| crystal | space group | method | Hill shear modulus [GPa] | E_Hill [GPa] | Poisson's ratio (Voigt–Reuss–Hill average) | Vickers hardness (empirical model) [GPa] | longitudinal sound velocity vl (polycrystalline) [km s⁻¹] | aggregate shear-wave velocity VS [km s⁻¹] |
|---|---|---|---|---|---|---|---|---|
| InAl4P4As | Imm2, orthorhombic | GFN1-xTB (tight binding) | 29.46 | 77.32 | 0.312 | 4.449 | 5.889 | 3.078 |